Calculated properties

Ti2NbAl9 (No. 2)
functional: GGA-PBE
remark: doubtful: it relaxed to a cell whose proportions differ from the given one's by over 8%
density of states within about 0.4 eV of the Fermi energy: 0.367 states/eV per atom

Hf2GaSb3 (No. 115), neutral missing antimony atom (v_Sb) (9-fold site), 24-atom cell
functional: GGA-PBEsol
density of states within about 0.4 eV of the Fermi energy: 0.454 states/eV per atom

MgScAg2 (No. 123)
functional: GGA-PBE
remark: doubtful: the average over energy may be far from the value at the Fermi level itself, and can even change the other way
density of states within about 0.4 eV of the Fermi energy: 0.772 states/eV per atom

Ti3Nb3Al2C4 (No. 164), zinc incorporated on the aluminum sublattice (Zn_Al), 16.7% Zn
functional: GGA-PBE
density of states within about 0.4 eV of the Fermi energy: 0.345 states/eV per atom

ordered CdS0.75Te0.25 (No. 166), indium incorporated on the cadmium sublattice (In_Cd) (next to 6 S), 1 in 16
functional: GGA-PBEsol
density of states within about 0.4 eV of the Fermi energy: 0.132 states/eV per atom

MoTaS4 (No. 187), neutral interstitial hydrogen (H_i), 24-atom cell
functional: PBE+D3(BJ)
density of states within about 0.4 eV of the Fermi energy: 0.219 states/eV per atom

ordered MgAl0.5In0.5 (No. 10)
functional: r²SCAN
density of states within about 0.4 eV of the Fermi energy: 0.377 states/eV per atom

MoN (No. 194), neutral missing nitrogen atom (v_N), 32-atom cell
functional: GGA-PBE
density of states within about 0.4 eV of the Fermi energy: 0.441 states/eV per atom